DFT results

formula  symmetry  system  functional  remark  result
Br2 Cl2 Mn1 Rb2  I4/mmm, No. 139  1 + 1 superlattice  r2SCAN  not the ground state  polycrystalline P-wave velocity 3.165 km s⁻¹; polycrystalline shear wave velocity 1.675 km s⁻¹; ΘD (elastic) 176.9 K
Al3 Co1 Ni2 Pt1 Ru1  R3m, No. 160  1 + 1 superlattice  HSE06  -  net magnetic moment μ 0.52 μB/atom
Ge1 Ni2 Si1 Zr1  P4/mmm, No. 123  2 + 2 superlattice  r2SCAN  -  formation energy -0.72 eV/atom
Cs3RbSn4Bi2Sb2  Cm  1 + 1 superlattice  r²SCAN-L  doubtful: the gap is so narrow that the bands may be inverted  electron effective mass 0.32 m0
Ni2BC  Amm2  1 + 1 superlattice  MS-B86bl  -  near-Fermi-level density of states (DOS, window half-width ≈ 0.4 eV) 0.483 states/eV per atom
Al1 Co4 Fe2 Ga1  P4/mmm, No. 123  1 + 1 superlattice  r2SCAN  -  B0 201 GPa
Co1 Fe1 Ge1 Ru1  F-43m, No. 216  1 + 1 superlattice  HSE06  -  formation energy -0.41 eV/atom
Hf1 Mn2 P2  I4/mmm, No. 139  -  OFR2  doubtful: it includes the strain energy of another functional's geometry  formation energy -0.79 eV/atom